First-principles data

PuAc2Na3Te6 [C2/m] | r2SCAN+rVV10 | calculated E_g 0.9 eV